DFT results

We ran PET-MAD (on structures that it relaxed, not DFT) on the rhombohedral Li2Sr3Ni3P2 (0001) surface [R-3m] and found that its N2 dissociation barrier starting from the gas-phase molecule, with energies and relaxed structures from a machine-learned interatomic potential is 3.24 eV and its dissociation barrier of adsorbed N2 (MLIP, on MLIP-relaxed structures) is 3.61 eV.

When Ga-doped Ge (10^19.95 cm⁻³) grown at 650 °C is calculated with our DFT code (r²SCAN) (remark: an upper limit), the decimal logarithm of the compensation charge density in cm⁻³ is 12.

When monoclinic AcCuC [C2/m] is calculated with DFT-r2SCAN, the magnetic moment per atom is 0.00 μB/atom.

When tetragonal ScRu4B4 [I41/acd] (compare: mixture) is calculated with DFT (LDA), the volume in the local-density approximation is 10.80 Å³/atom and the E_f (LDA) is -0.474 eV atom⁻¹.

When WS2:Ta (N_Ta = 10^20.34 cm⁻³, T_growth = 650 °C, anion share = 0.3) is calculated with VASP (PBEsol with hybrid band edges), the log10 of the p-type carrier density in 1/cm³ is 19.36 and the solute supersaturation Δμ is -0.0918 eV.

When monoclinic Ca2P2S6 [P21/c] is calculated with DFT-HSE06, the computed electronic band gap is 4.19 eV.

We ran r²SCAN with spin-orbit coupling on orthorhombic CaPoO3 [Pnma] and found that its Eg (r2SCAN+SOC) is 3.23 eV.

When orthorhombic TlCuHfSe3 [Cmcm] is calculated with r²SCAN+rVV10, the volumetric mass density is 8.15 g/cm^3, the decomposition energy ΔEd (compound minus competing phases) is -16 meV per atom and the cohesive energy per atom is 4.54 eV atom⁻¹.

We ran DFT-r2SCAN on triclinic Bi2ScReO8 [P-1] and found that its volumetric mass density is 7.12 g/cm^3, its decomposition energy ΔEd (compound minus competing phases) is 57 meV per atom and its cohesive energy per atom is 5.22 eV atom⁻¹.

When the wurtsalt ZnZrN2 (11-20) surface is calculated with r²SCAN+rVV10, the semilocal IP is 4.36 eV and the semilocal electron affinity χ = E_vac − EC is 1.84 eV.

When GaP:Zn (N_Zn = 10^16.72 cm⁻³, T_growth = 1000 °C, anion share = 0.48) is calculated with VASP (PBEsol with hybrid band edges), the log10 of the p-type carrier density in 1/cm³ is 16.70, the acceptor level above the valence band maximum is 0.0451 eV and the solute supersaturation Δμ is -1.44 eV.

When orthorhombic YScS3 [Pnma] is calculated with DFT-HSE06, the computed smallest direct gap is 2.95 eV.